- CuAl2 (space group I4/mcm), I migration by the interstitial mechanism, on the way I takes a site of Al and pushes that atom out: PBEsol on rescaled r2SCAN geometries (remark: not checked against measurements; the small cell strains the interstitial, raising its energy; the small cell strains the saddle, raising its energy; the whole cell distorts at a saddle, so it may depend much on the cell's size) migration barrier for diffusion along [001] (without zero-point energy) 0.73 eV, migration barrier for diffusion along [001] (with zero-point energy from r2SCAN) 0.72 eV